Computed values

Within r2SCAN, MnCoSn4 (space group No. 97) is found to have a Mn 3d contribution to N(EF) in states per eV per Mn atom of 0.36, a Co 3d contribution to N(EF) in states per eV per Co atom of 0.41, a Sn 5s contribution to N(EF) in states per eV per Sn atom of 0.053 and a Sn 5p contribution to N(EF) in states per eV per Sn atom of 0.12.